Simulation summary

formula; method; mean density of states in a window of roughly ±0.2 eV centred on E_F [states/eV per atom]; Fermi velocity averaged over the Fermi surface [10⁵ m/s]
3R-S2Ta; r2SCAN+rVV10; 0.715; 2.792